intermetallic HoAgPb in P6_3mc, hexagonal by r2SCAN => electrons per atom (filled shells, Pb 6p) 3.3, band centre from the Fermi level (filled shells, Pb 6p) -2.66 eV
PdAsF6Cl in P1, triclinic by r2SCAN+rVV10 => electrons per atom (filled shells, Pd 4d) 8.6, band centre from the valence band top (filled shells, Pd 4d) -1.38 eV, electrons per atom (filled shells, As 4s) 0.6, band centre from the valence band top (filled shells, As 4s) -11.06 eV, electrons per atom (filled shells, As 4p) 0.9, band centre from the valence band top (filled shells, As 4p) -7.31 eV
Ag6SnSb in Pmm2 by r2SCAN => electrons per atom (filled shells, Ag 4d) 9.9, band centre from the Fermi level (filled shells, Ag 4d) -5.08 eV, electrons per atom (filled shells, Sn 5s) 1.7, band centre from the Fermi level (filled shells, Sn 5s) -7.57 eV, electrons per atom (filled shells, Sn 5p) 3.3, band centre from the Fermi level (filled shells, Sn 5p) -3.26 eV
intermetallic Ba2Zn4GaSn3 in P-4m2, tetragonal by r2SCAN => electrons per atom (filled shells, Ba 5p) 6.0, band centre from the Fermi level (filled shells, Ba 5p) -13.68 eV, electrons per atom (filled shells, Zn 3d) 10, band centre from the Fermi level (filled shells, Zn 3d) -7.49 eV, electrons per atom (filled shells, Ga 4s) 1.6, band centre from the Fermi level (filled shells, Ga 4s) -5.57 eV
C14H10CdO6 in P2/c, monoclinic by r2SCAN+rVV10 => electrons per atom (filled shells, Cd 4d) 10, band centre from the valence band top (filled shells, Cd 4d) -6.67 eV, electrons per atom (filled shells, H 1s) 0.6, band centre from the valence band top (filled shells, H 1s) -6.01 eV, electrons per atom (filled shells, C 2p) 2.7, band centre from the valence band top (filled shells, C 2p) -4.91 eV
InAgTeSe in Cc, monoclinic by r2SCAN+rVV10 => electrons per atom (filled shells, Ag 4d) 9.9, band centre from the valence band top (filled shells, Ag 4d) -3.59 eV, electrons per atom (filled shells, In 5s) 1.1, band centre from the valence band top (filled shells, In 5s) -6.22 eV, electrons per atom (filled shells, In 5p) 1.6, electrons per atom (filled shells, Te 5s) 1.7
CaCuN (calcium copper nitride) in P4_2/mmc, tetragonal by r2SCAN => electrons per atom (filled shells, Cu 3d) 9.5, band centre from the valence band top (filled shells, Cu 3d) -2.99 eV, electrons per atom (filled shells, N 2p) 4.8, band centre from the valence band top (filled shells, N 2p) -3.01 eV
intermetallic NbRu2Cu in P4/mmm, tetragonal by r2SCAN => electrons per atom (filled shells, Nb 4d) 4.1, band centre from the Fermi level (filled shells, Nb 4d) -3.11 eV, electrons per atom (filled shells, Ru 4d) 7.3, band centre from the Fermi level (filled shells, Ru 4d) -2.62 eV, electrons per atom (filled shells, Cu 3d) 9.6, band centre from the Fermi level (filled shells, Cu 3d) -3.34 eV
C7H4INO4 in P21/c by r2SCAN+rVV10 => electrons per atom (filled shells, N 2p) 1.8, band centre from the valence band top (filled shells, N 2p) -8.16 eV, electrons per atom (filled shells, I 5p) 4.9, band centre from the valence band top (filled shells, I 5p) -1.47 eV
intermetallic ZrTi2Ru3 in P4/mmm, tetragonal by r2SCAN => electrons per atom (filled shells, Zr 4d) 3.0, band centre from the Fermi level (filled shells, Zr 4d) -3.02 eV, electrons per atom (filled shells, Ti 3d) 2.7, band centre from the Fermi level (filled shells, Ti 3d) -2.71 eV, electrons per atom (filled shells, Ru 4d) 7.4, band centre from the Fermi level (filled shells, Ru 4d) -2.94 eV
CuTe2Se2 in C2/c, monoclinic by r2SCAN+rVV10 => electrons per atom (filled shells, Cu 3d) 9.7, band centre from the Fermi level (filled shells, Cu 3d) -2.54 eV, electrons per atom (filled shells, Te 5s) 1.9, band centre from the Fermi level (filled shells, Te 5s) -11.35 eV, electrons per atom (filled shells, Te 5p) 3.9, band centre from the Fermi level (filled shells, Te 5p) -3.43 eV
Sc7HfZr4 in P2/m by r2SCAN => electrons per atom (filled shells, Sc 3d) 1.8, band centre from the Fermi level (filled shells, Sc 3d) -0.93 eV, electrons per atom (filled shells, Hf 5d) 3.0, band centre from the Fermi level (filled shells, Hf 5d) -1.19 eV, electrons per atom (filled shells, Zr 4d) 3.3, band centre from the Fermi level (filled shells, Zr 4d) -1.20 eV
Ce(PO4)Cl in C2/m by r2SCAN => electrons per atom (filled shells, Ce 5d) 1.4, band centre from the valence band top (filled shells, Ce 5d) -3.64 eV, electrons per atom (filled shells, Ce 4f) 0.9, band centre from the valence band top (filled shells, Ce 4f) -1.65 eV, electrons per atom (filled shells, P 3p) 1.0, band centre from the valence band top (filled shells, P 3p) -5.30 eV
Cs3NbBr7 (cesium niobium bromide) in Cm, monoclinic by r2SCAN+rVV10 => electrons per atom (filled shells, Cs 5p) 6.0, band centre from the valence band top (filled shells, Cs 5p) -8.28 eV, electrons per atom (filled shells, Nb 4d) 3.6, electrons per atom (filled shells, Br 4p) 5.5, band centre from the valence band top (filled shells, Br 4p) -2.83 eV
intermetallic MnPt12Sn3 in P4/mmm, tetragonal by r2SCAN => electrons per atom (filled shells, Sn 5p) 2.5, band centre from the Fermi level (filled shells, Sn 5p) -5.29 eV
LaMn2AmO6 (lanthanum manganese americium oxide) in Pmc2_1, orthorhombic by r2SCAN+U => electrons per atom (filled shells, Am 6d) 1.2, band centre from the valence band top (filled shells, Am 6d) -4.37 eV, electrons per atom (filled shells, Am 5f) 6.2, band centre from the valence band top (filled shells, Am 5f) -0.58 eV, electrons per atom (filled shells, O 2p) 4.9, band centre from the valence band top (filled shells, O 2p) -3.77 eV
Ag2Y2Te3S in Cm, monoclinic by r2SCAN+rVV10 => electrons per atom (filled shells, Ag 4d) 9.9, band centre from the valence band top (filled shells, Ag 4d) -4.32 eV, electrons per atom (filled shells, Y 4d) 1.9, electrons per atom (filled shells, Te 5s) 1.7, band centre from the valence band top (filled shells, Te 5s) -11.29 eV, electrons per atom (filled shells, Te 5p) 4.7
Y3TeO7 in Cmcm, orthorhombic by r2SCAN => electrons per atom (filled shells, O 2p) 4.9, band centre from the Fermi level (filled shells, O 2p) -4.66 eV
NaNi(SO4)F·2H2O in P2_1/m, monoclinic by r2SCAN+U => electrons per atom (filled shells, O 2p) 5.0, band centre from the valence band top (filled shells, O 2p) -3.42 eV, electrons per atom (filled shells, F 2p) 5.8, band centre from the valence band top (filled shells, F 2p) -3.07 eV
In2Cu2Pd2TiZr in P-4m2, tetragonal by r2SCAN => electrons per atom (filled shells, Cu 3d) 9.7, band centre from the Fermi level (filled shells, Cu 3d) -3.20 eV, electrons per atom (filled shells, In 5s) 1.2, band centre from the Fermi level (filled shells, In 5s) -6.51 eV, electrons per atom (filled shells, In 5p) 2.7, band centre from the Fermi level (filled shells, In 5p) -3.04 eV
Y3IrPd2 in Cmmm by r2SCAN => electrons per atom (filled shells, Y 4d) 2.0, band centre from the Fermi level (filled shells, Y 4d) -2.67 eV, electrons per atom (filled shells, Ir 5d) 8.1, band centre from the Fermi level (filled shells, Ir 5d) -2.62 eV, electrons per atom (filled shells, Pd 4d) 9.3, band centre from the Fermi level (filled shells, Pd 4d) -3.39 eV
intermetallic La2YAu3 in Cmmm, orthorhombic by r2SCAN => electrons per atom (filled shells, Au 5d) 9.6, band centre from the Fermi level (filled shells, Au 5d) -4.95 eV
intermetallic Y2Al2Sn in P4/mbm, tetragonal by r2SCAN => electrons per atom (filled shells, Y 4d) 2.1, band centre from the Fermi level (filled shells, Y 4d) -1.89 eV, electrons per atom (filled shells, Al 3p) 2.3, band centre from the Fermi level (filled shells, Al 3p) -2.63 eV, electrons per atom (filled shells, Sn 5s) 1.3, band centre from the Fermi level (filled shells, Sn 5s) -7.97 eV
intermetallic Fe5Co6Zn in Immm, orthorhombic by r2SCAN => electrons per atom (filled shells, Fe 3d) 6.7, band centre from the Fermi level (filled shells, Fe 3d) -3.17 eV, electrons per atom (filled shells, Co 3d) 7.8, band centre from the Fermi level (filled shells, Co 3d) -2.43 eV, electrons per atom (filled shells, Zn 3d) 10, band centre from the Fermi level (filled shells, Zn 3d) -7.29 eV